Relaxed structures from a DFT study of one impact of a neutral 25 eV Ar atom on aminated monoclinic HfO2(001), with 3.8 bridging NH2 and 3.8 bridging OH per nm²; incident along the normal, aimed at a point 0.1 Å from the highest Hf atom, on a line that passes 1.90 Å from H 1.2 Å above the top and 1.82 Å from N 0.4 Å above the top

They can include metastable forms, forms that only their symmetry keeps from distorting, and reference structures, such as a clean host or a free molecule. Many lattices were held, and may come from another functional. Learned potentials proposed many of the starting structures, and made any amorphous part.

A slab after an impact (48 H, 64 Hf, 16 N and 128 O atoms), relaxed in r2SCAN with the first 72 atoms held:
256
Lattice="10.179 10.3684 0 -10.179 10.3684 0 0 0 26.4" pbc="T T F"
H -0.805 1.047 2
H -5.892 6.232 2
H -0.805 6.232 2.001
H 4.287 6.232 2
H -5.895 11.419 2.001
H -0.805 11.416 2
H 4.284 11.419 2.001
H -0.805 16.601 2.001
H -1.991 2.046 2.488
H -7.078 7.231 2.486
H -1.992 7.23 2.488
H 3.101 7.231 2.486
H -7.081 12.416 2.49
H -1.991 12.415 2.488
H 3.098 12.416 2.49
H -1.992 17.599 2.488
N -1.322 1.359 2.814
N -6.41 6.543 2.813
N -1.323 6.543 2.814
N 3.769 6.543 2.813
N -6.412 11.728 2.815
N -1.322 11.727 2.814
N 3.767 11.728 2.815
N -1.323 16.911 2.814
O -0.661 3.962 3.258
O -5.751 9.146 3.258
O -0.661 9.146 3.258
O 4.428 9.146 3.258
O -5.75 14.33 3.258
O -0.661 14.33 3.258
O 4.429 14.33 3.258
O -0.661 19.514 3.258
H -4.572 5.203 3.369
H 0.519 5.203 3.365
H -9.661 10.387 3.366
H -4.571 10.387 3.365
H 0.518 10.387 3.366
H 5.608 10.387 3.365
H -4.572 15.572 3.369
H 0.519 15.572 3.365
O -3.945 5.924 3.642
O 1.146 5.925 3.638
O -9.034 11.108 3.639
O -3.944 11.108 3.64
O 1.145 11.108 3.639
O 6.235 11.108 3.64
O -3.945 16.292 3.642
O 1.146 16.293 3.638
Hf -2.097 4.974 4.157
Hf 2.993 4.974 4.156
Hf -7.187 10.159 4.157
Hf -2.096 10.158 4.157
Hf 2.992 10.159 4.157
Hf 8.083 10.158 4.157
Hf -2.097 15.342 4.157
Hf 2.993 15.343 4.156
Hf -0.018 2.412 4.382
Hf -5.108 7.597 4.383
Hf -0.019 7.597 4.383
Hf 5.071 7.597 4.383
Hf -5.108 12.781 4.383
Hf -0.018 12.781 4.382
Hf 5.071 12.781 4.383
Hf -0.019 17.965 4.383
O -3.315 3.384 4.637
O 1.775 3.385 4.637
O -8.404 8.568 4.637
O -3.315 8.569 4.637
O 1.775 8.568 4.637
O 6.864 8.569 4.637
O -3.315 13.753 4.637
O 1.775 13.753 4.637
O -1.528 6.439 5.478
O 3.561 6.44 5.477
O -6.619 11.624 5.478
O -1.528 11.623 5.477
O 3.561 11.624 5.478
O 8.652 11.623 5.477
O -1.528 16.808 5.477
O 3.56 16.808 5.477
O -1.053 3.905 5.784
O -6.141 9.089 5.783
O -1.053 9.089 5.783
O 4.037 9.088 5.784
O -6.142 14.273 5.783
O -1.053 14.273 5.783
O 4.037 14.273 5.783
O -1.052 19.457 5.784
O 0.777 1.694 6.337
O -4.311 6.872 6.336
O 0.777 6.876 6.337
O 5.869 6.871 6.334
O -4.311 12.056 6.334
O 0.778 12.059 6.335
O 5.869 12.055 6.334
O 0.777 17.245 6.339
Hf -2.636 2.785 6.668
Hf 2.454 2.787 6.668
Hf -7.725 7.971 6.668
Hf -2.636 7.969 6.668
Hf 2.453 7.97 6.668
Hf 7.543 7.969 6.668
Hf -2.637 13.153 6.668
Hf 2.454 13.154 6.668
Hf -0.407 5.418 7.125
Hf 4.681 5.417 7.126
Hf -5.498 10.602 7.125
Hf -0.407 10.602 7.125
Hf 4.681 10.601 7.126
Hf 9.772 10.602 7.124
Hf -0.408 15.786 7.125
Hf 4.681 15.786 7.125
O -3.799 4.292 7.392
O 1.298 4.303 7.388
O -8.875 9.493 7.383
O -3.797 9.479 7.389
O 1.299 9.486 7.388
O 6.38 9.476 7.392
O -3.802 14.658 7.393
O 1.294 14.666 7.389
O -1.98 6.531 8.065
O 3.11 6.533 8.066
O -7.068 11.719 8.066
O -1.98 11.716 8.064
O 3.111 11.717 8.066
O 8.199 11.715 8.064
O -1.981 16.9 8.064
O 3.11 16.901 8.065
O -1.488 3.853 8.352
O 3.602 3.855 8.354
O -6.576 9.037 8.353
O -1.488 9.037 8.352
O 3.602 9.039 8.355
O 8.692 9.037 8.351
O -1.489 14.222 8.352
O 3.601 14.222 8.353
O 0.316 0.878 9.037
O -4.773 6.063 9.036
O 0.316 6.064 9.037
O 5.406 6.065 9.036
O -4.773 11.249 9.037
O 0.316 11.248 9.036
O 5.407 11.249 9.035
O 0.314 16.43 9.037
Hf -3.06 4.956 9.293
Hf 2.03 4.958 9.294
Hf -8.148 10.142 9.293
Hf -3.061 10.139 9.293
Hf 2.03 10.142 9.294
Hf 7.12 10.14 9.292
Hf -3.061 15.324 9.293
Hf 2.028 15.324 9.293
Hf -0.832 2.411 9.747
Hf -5.922 7.594 9.747
Hf -0.832 7.595 9.748
Hf 4.258 7.595 9.749
Hf -5.922 12.779 9.748
Hf -0.834 12.778 9.747
Hf 4.258 12.779 9.747
Hf -0.833 17.962 9.747
O 0.862 3.474 10.062
O -4.228 8.657 10.063
O 0.861 8.66 10.064
O 5.951 8.66 10.065
O -4.228 13.843 10.065
O 0.862 13.841 10.061
O 5.952 13.843 10.065
O 0.863 19.025 10.057
O -2.414 6.476 10.64
O 2.675 6.477 10.641
O -7.504 11.66 10.641
O -2.415 11.659 10.639
O 2.677 11.66 10.639
O 7.765 11.66 10.639
O -2.414 16.843 10.64
O 2.675 16.843 10.639
O -1.938 3.949 10.933
O 3.15 3.95 10.935
O -7.029 9.133 10.933
O -1.941 9.133 10.932
O 3.15 9.134 10.935
O 8.24 9.132 10.932
O -1.939 14.317 10.934
O 3.15 14.318 10.933
O -0.168 1.824 11.793
O -5.258 7.007 11.794
O -0.169 7.011 11.795
O 4.922 7.007 11.793
O -5.259 12.192 11.794
O -0.168 12.191 11.793
O 4.923 12.192 11.794
O -0.168 17.375 11.792
Hf 1.639 2.762 12.025
Hf -3.45 7.944 12.023
Hf 1.638 7.948 12.026
Hf 6.729 7.945 12.025
Hf -3.452 13.13 12.025
Hf 1.639 13.129 12.023
Hf 6.729 13.13 12.025
Hf 1.64 18.312 12.022
Hf -1.38 5.402 12.266
Hf 3.708 5.403 12.267
Hf -6.47 10.585 12.266
Hf -1.382 10.586 12.265
Hf 3.712 10.584 12.266
Hf 8.8 10.585 12.264
Hf -1.38 15.769 12.266
Hf 3.709 15.769 12.266
O 0.472 4.446 12.74
O -4.619 9.628 12.74
O 0.469 9.631 12.742
O 5.563 9.629 12.743
O -4.619 14.813 12.742
O 0.472 14.813 12.739
O 5.561 14.813 12.741
O 0.472 19.997 12.736
H -3.987 5.174 13.032
H 1.102 5.175 13.031
H -9.076 10.358 13.028
H -3.99 10.356 13.035
H 1.102 10.363 13.024
H 6.194 10.358 13.034
H -3.988 15.541 13.034
H 1.104 15.542 13.03
O -2.832 6.4 13.177
O 2.258 6.406 13.178
O -7.922 11.586 13.177
O -2.833 11.586 13.177
O 2.26 11.586 13.174
O 7.349 11.585 13.176
O -2.833 16.77 13.177
O 2.256 16.769 13.176
N -2.149 3.824 13.595
N 2.937 3.826 13.598
N -7.243 9.008 13.596
N -2.154 9.01 13.595
N 2.935 9.013 13.6
N 8.031 9.009 13.596
N -2.15 14.194 13.596
N 2.938 14.192 13.596
H -1.472 3.135 13.918
H -6.569 8.321 13.927
H -1.48 8.323 13.928
H -6.567 13.507 13.927
H -1.474 13.504 13.92
H 3.613 13.504 13.923
H -1.474 18.689 13.924
H 3.596 8.322 13.952
H -2.671 4.126 14.416
H 2.411 4.131 14.414
H -7.77 9.314 14.412
H -2.682 9.317 14.41
H 2.401 9.34 14.404
H 7.506 9.315 14.413
H -2.673 14.496 14.416
H 2.413 14.497 14.414
